Compound, Symmetry, Functional, Theoretical smallest direct gap [eV]
monoclinic Ga2Al4As3Sb3, Cm, PBE0@PBE, 1.655
hexagonal indium gallium arsenide InGa2As3, P6_3mc, HSE03, 0.522